Computed values

We ran r2SCAN meta-GGA on orthorhombic YMn2Si2 (Fmmm) and found that its V/N is 15.8 Å³ per atom.